Calculated properties

Formula & Symmetry & Method & Remark & Mixing enthalpy with respect to Cm Sn$_2$Sb$_2$Se$_5$ and Cm Sn$_2$Sb$_2$Te$_5$ [meV/atom] \\
\hline
Sn$_2$Sb$_2$Te$_3$Se$_2$ & Cm & MACE-MPA-0 (machine-learned potential) & doubtful: the cell and its end members may not have kept one structure & 16.98 \\